Computed values

Q: What does BEEF-vdW give for tetragonal Y2ScInN in P4/mmm?
A: The c33 is 170.7 GPa, the c44 is 73.82 GPa, the polycrystalline Poisson's ratio ν (Hill average) is 0.204, the v_L (polycrystal) is 5.686 km s⁻¹, the polycrystalline shear wave velocity is 3.466 km s⁻¹ and the Θ_D (elastic) is 413.0 K.

Task: estimate the MACE-MPA-0 (machine-learned potential) result for orthorhombic VCr2B4 in Immm.
Answer: cell volume per atom 8.1 Å³/atom

Q: What does r2SCAN+rVV10 give for monoclinic La2Pd4Pt2In in C2/m?
A: The density of states N(E) averaged over approximately E_F ± 0.2 eV is 0.395 states/eV per atom.

Task: estimate the AM05 result for orthorhombic Na2TaNbO6 in Imm2.
Answer: effective mass of electrons 0.44 m_0